Calculated properties

RhCuAl2 intermetallic (space group C2/m) by PBEsol => min. optical phonon freq. at Γ (imag. as negative) 133.1 cm⁻¹
Cr, (001) film, about 10 Å thick by WC (remark: doubtful) => average DOS within approximately ±0.2 eV of the Fermi level 1.240 states/eV per atom